1. ReWS₃Se [P3m1]: PBE+D3(BJ) (remark: doubtful: the cell and its end members may not have kept one structure) energy of mixing from W2S3Se and Re2S3Se in the P3m1 structure 24.72 meV/atom